(10-11) Zr2N2Se surface in P6_3/mmc, 12.2 Å thick film | HISS | CBM depth below vacuum: 4.23 eV
(110) half-Heusler HfPtPb surface in F-43m, 4.5 Å thick film | DFT (r2SCAN) | CBM depth below vacuum: 3.80 eV